Computed values

1. Sn3O4 (tritin tetroxide) in P2_1/c, no. 14, ultrathin sheet, 2-layer slab: HSE06+D3 cleavage energy 0.30 J/m2
2. CaMgP2Se6 in R3, sheet, 4 layers: rVV10 cleavage energy 0.33 J/m2
3. ordered PtS0.75Se1.25 in Pm, no. 6, ultrathin sheet, 1L: HSE06+D3 cleavage energy 0.34 J/m2
4. LiYI4 in P2/m, no. 10, ultrathin sheet, 1L: r2SCAN+D3(BJ) cleavage energy 0.17 J/m2
5. TaWS3Te in Cm, no. 8, ultrathin sheet, 2-layer slab: rVV10 cleavage energy 0.50 J/m2
6. TlAsS2 in P-1, no. 2, ultrathin sheet, 2-layer slab: rev-vdW-DF2 cleavage energy 0.42 J/m2
7. ordered In0.5Ga0.5Se in P3m1, no. 156, ultrathin sheet, 2-layer slab: vdW-DF-cx cleavage energy 0.25 J/m2
8. NbTi2Te6 in C2/m, no. 12, ultrathin sheet, 1L: r2SCAN+D3(BJ) cleavage energy 0.40 J/m2